Calculated properties

lautite (CuAsS) (Pnma) was studied in r2SCAN+rVV10, from the Fermi surface, where its ⟨ωp⟩ equals 0.33 eV.
Within r2SCAN+D4, Li2ZrS3 (C2/m, no. 12) is found to have a heat of formation of -1.75 eV per atom.
Within r²SCAN, Ba2TiO4 (P21/c) is found to have a r2SCAN-BTE phonon thermal conductivity at 300 K, maximised over all directions of 1.55 W m-1 K-1.
Within r2SCAN+rVV10, SrCaZn3 (Cmcm, no. 63) is found to have an incompressibility of 31 GPa.
Within r2SCAN+rVV10, RbCu4Se3 (P4/mmm, no. 123) is found to have a heat of formation of -0.45 eV per atom.
Within HSE06, wurtzite magnesium telluride (P63mc, no. 186) is found to have a computed band-gap energy of 3.30 eV. Measurements on it find a band gap of 3.49 eV (β, wurtzite, direct).
Within r2SCAN+rVV10, La7Pb3O2 (Cmmm) is found to have an average volume per atom of 26.9 A^3/atom.
Within DD-RSH-CAM with spin-orbit coupling, BiAlTeO6 (P312, no. 149) is found to have a computed band-gap energy of 4.17 eV.
The (110) surface of TaMo3 (Immm) was studied in r²SCAN, where its γ_surf equals 3.24 J m-2.
cubic perovskite thallium cadmium fluoride was studied in r²SCAN, where its density equals 7.24 g/cc, its signed distance to the hull of all other phases (positive above) equals 8 meV per atom and its atomization energy per atom equals 3.41 eV per atom. In experiments on TlCdF3 (Pm-3m), the density is 7.309 g/cm³ (perovskite (cubic), 298 K, X-ray).
Within HSE06, Ca5Sn3O (I4/mcm, no. 140) is found to have a density of 3.71 g/cc and a signed distance to the hull of all other phases (positive above) of 87 meV per atom.
Within r2SCAN, from the Fermi surface, Ti4N3 (R-3m) is found to have a ⟨ωp⟩ of 3.53 eV.
Within r²SCAN, ScHf2Sn (Cmcm, no. 63) is found to have an incompressibility of 102 GPa.
LaHfRh (I4/mmm) (spin-orbit: if heavy) was studied in the bands' velocities (r2SCAN, with PBEsol's spin-orbit correction), where its r2SCAN plasma frequency equals 3.47 eV.
Within r²SCAN, Zn2SnSe4 (I-42m, no. 121) is found to have a net magnetic moment μ of 0.00 Bohr magnetons per atom.
Within r2SCAN, with independent particles, Pu2Ir2Zn (Immm, no. 71) is found to have a film extinction coefficient at 248 nm of 2.64 and a film refractive index at 248 nm of 1.94.
h-yttrium indium oxide was studied in r2SCAN+rVV10 with independent particles and HSE06's gap, at 589 nm, where its birefringence at 589 nm (if below the direct band gap) equals 0.016 and its sub-direct-gap refractive index n(589 nm) equals 1.99.
Within DD-r2SCANH with spin-orbit coupling, cadmium metaniobate (Pbcn, no. 60) is found to have a computed band-gap energy of 5.86 eV.
Within r²SCAN, GaGeO3 (P-31m, no. 162) is found to have a r2SCAN-BTE phonon thermal conductivity at 300 K, maximised over all directions of 29.98 W m-1 K-1 and an increase in κL from natural abundance to isotopically pure at 300 K in r2SCAN of 2.0 %.
Cu5In (P-62m, no. 189) was studied in linear response in r2SCAN, where its electron-phonon coupling constant λ equals 0.25.
Mg2Sn3O8 (P63mc) was studied in HSE06, where its HSE06 lattice thermal conductivity in the a direction at 300 K from the phonon BTE equals 13.66 W m-1 K-1, its HSE06 phonon thermal conductivity in the b direction at 300 K from Boltzmann transport theory equals 13.66 W m-1 K-1, its phonon thermal conductivity along c at 300 K from Boltzmann transport calculations with the HSE06 hybrid functional equals 6.61 W m-1 K-1, its phonon MFP at 50% of cumulative κL at 300 K from the HSE06 Boltzmann transport equation equals 97.5 nm, its average isotopically pure lattice thermal conductivity at 300 K (BTE, HSE06) equals 11.69 W m-1 K-1 and its τ_4ph⁻¹/τ_tot⁻¹ for heat-carrying phonons at T = 300 K (HSE06, Boltzmann equation) equals 3.4 %.
Within HSE06, LiLa2SbO6 (P21/c) is found to have a clamped-ion dielectric permittivity ε(∞) of 3.89, a frequency of the lowest Γ-point optical mode of 71 cm⁻¹ and a max. Gamma-point phonon frequency (incl. LO/TO splitting) of 679 cm⁻¹.
Tb7RhBr12 (R-3, no. 148) was studied in HSE06, where its heat of formation equals -1.83 eV per atom.
YGeO (P4/nmm, no. 129) was studied in r²SCAN, where its heat of formation equals -2.29 eV per atom.